DFT results

* non-crystalline Hf2Si2O5N2, reaction Hf-N + HF → Hf-F + H-N of one molecule with one Hf-N bond, final state, single site selected for low E_TS, initially d(Hf–N) = 2.21 Å, attacked Hf bonded to 3 O + 4 N, leaving N to 2 Si + 2 Hf at θ = 94°, 94°, 142° from this bond: r2SCAN+rVV10 (remark: a learned potential made the glass; other bonds change too; the molecule splits at another bond first; the attacked bond doesn't fully break) net atomic charge on the attacked Hf (Bader) 2.55 e, Bader charge of the leaving nitrogen -1.96 e, partial charge (Bader) on the molecule's F -0.77 e, transferred-H Bader charge 0.47 e
* amorphous HfAl2O5, reaction Hf-O + H2O → Hf-OH + H-O of one molecule with one Hf-O bond, at one 2.23 Å bond picked as typical, with the attacked Hf bonded to 5 O, and the leaving O to 1 Al and 2 Hf at angles of 100° and 140° to the bond, before the molecule comes: r2SCAN+rVV10 (remark: a learned potential made the glass) net atomic charge on the attacked Hf (Bader) 2.63 e, Bader charge of the leaving oxygen -1.48 e
* non-crystalline HfO2, reaction Hf-O + NH3 → Hf-NH2 + H-O of one molecule with one Hf-O bond, in the pre-reactive complex formed at one typical 2.04 Å bond, where the Hf to be attacked has 6 O neighbours in the host and the leaving O binds 3 Hf at 103° and 140° to that bond: r2SCAN+rVV10 (remark: a learned potential made the glass; other bonds change too) net atomic charge on the attacked Hf (Bader) 2.65 e, Bader charge of the leaving oxygen -1.32 e, partial charge (Bader) on the molecule's N -1.44 e, transferred-H Bader charge 0.53 e
* non-crystalline HfSiO4, reaction Hf-O + NH3 → Hf-NH2 + H-O of one molecule with one Hf-O bond, in the pre-reactive complex formed at one typical 2.16 Å bond, where the Hf to be attacked has 7 O neighbours in the host and the leaving O binds 3 Hf at 90° and 147° to that bond: r2SCAN+rVV10 (remark: a learned potential made the glass; other bonds change too) net atomic charge on the attacked Hf (Bader) 2.64 e, Bader charge of the leaving oxygen -1.31 e, partial charge (Bader) on the molecule's N -1.31 e, transferred-H Bader charge 0.48 e